Simulation summary

We ran vdW-DF-C09 on orthorhombic Ta4Nb4CoRu [Cmmm] (remark: doubtful: it includes the strain energy of another functional's geometry) and found that its energy relative to the composition-weighted average of Ta2Nb2Ru and Ta2Nb2Co in their I4/mmm forms is 18.82 meV per atom.